DFT results

HSE06 hybrid DFT gives NbW2MoCo8 (P3m1) an electronic density of states near the Fermi level (within about 0.4 eV) of 0.796 states/eV per atom. r²SCAN+SOC gives the (010) facet of orthorhombic CuLa2Mg4Pt (Amm2, no. 38) (4.3 Å thick) a γ_surf of 0.93 J m-2. HSE06 hybrid DFT predicts that Si substituting for C in Hf2PbC (P63/mmc) (1 in 8) has an electronic density of states near the Fermi level (within about 0.4 eV) of 0.336 states/eV per atom. r2SCAN meta-GGA gives monoclinic Al2GaN2P (Cm, no. 8) an a-axis length of 17.63 Å, a lattice parameter b of 3.367 Å, a c of 5.512 Å, a ρ of 3.708 g cm⁻³, a mean nearest-neighbour (NN) spacing of 1.980 Å and an interaxial angle β in the conventional cell of 90.34 °. DFT-LDA gives the (110) facet of cubic F6NaRb2Rh (Fm-3m, no. 225) (9.0 Å thick) an IP of 4.88 eV. DFT-LDA gives a zinc substitutional on indium in tetragonal InMgZr2 (P4/mmm, no. 123) (site fraction 1/8) an electronic density of states near the Fermi level (within about 0.4 eV) of 0.840 states/eV per atom. r²SCAN+SOC predicts that I substituting for Te in TiCu3Te3Se (R3m) (1 in 12) has an electronic density of states near the Fermi level (within about 0.4 eV) of 0.563 states/eV per atom. vdW-DF-cx gives the (100) facet of orthorhombic MoTa3 (Pmma, no. 51) (11.5 Å thick) (remark: doubtful: it includes the strain energy of another functional's geometry) a γ_surf of 3.06 J m-2.